DFT results

r2SCAN-D4/SMD//B3LYP-D4 predicts that the reaction HOCl + [SiH2(OH)(BH3)]⁻ → HCl + [SiH2(OH)(OBH3)]⁻ in aqueous solution (undissociated solutes at 1 mol L⁻¹ in pure water, no explicit solvent molecules) (remark: checked against only a few measurements; continuum solvation is poor at so high a charge) has a Gibbs free energy change for the reaction at 25 °C of -386.9 kJ mol⁻¹.

r2SCAN-D4/SMD//B3LYP-D4 gives the aqueous reaction with reactants SiH2(NH2)(SiH3) and H2O and products SiH2(OH)(NH2) and SiH4 (undissociated solutes at 1 mol L⁻¹ in pure water, no explicit solvent molecules) (remark: checked against only a few measurements) a Gibbs free energy change for the reaction at 25 °C of -108.2 kJ mol⁻¹.

LC-ωPBE-D3(BJ)/SMD//B3LYP-D4 predicts that the aqueous reaction with reactants S(O)2(OH)(OOH) and GeH(GeH3)3 and products H2SO4 and Ge(OH)(GeH3)3 (undissociated solutes at 1 mol L⁻¹ in pure water, no explicit solvent molecules) (remark: checked against only a few measurements) has a Gibbs free energy change for the reaction at 25 °C of -373.9 kJ mol⁻¹.

PBE0-D3(BJ)/SMD//B3LYP-D4 gives the aqueous reaction HF + H16GeSi9 (SMILES [SiH2]1[SiH]2[SiH2][SiH]3[SiH2][SiH]1[SiH2][SiH]([SiH2]2)[GeH2]3) → H17FGeSi9 (SMILES F[SiH]1[SiH2][SiH]2[SiH2][SiH]([GeH3])[SiH2][SiH]([SiH2]1)[SiH2]2) (undissociated solutes at 1 mol L⁻¹ in pure water, no explicit solvent molecules) (remark: checked against only a few measurements; the continuum hydrates HF too weakly) a Gibbs free energy change for the reaction at 25 °C of -25.2 kJ mol⁻¹.